Crystal, Space group, Case, Theory, Remark, Energy of substitution [eV]
Ga2Al4P5As, "Cm, #8", "Pb on the Al site (site 3 of 4), 1/12 substitution", PET-MAD-S 1.6 (machine-learned potential), -, 2.25
WMo3Se3Te5, "P3m1, #156", "Br on the Se site (site 2 of 3), 1/9 substitution", PBEsol, doubtful: it includes the strain energy of another functional's geometry, 0.79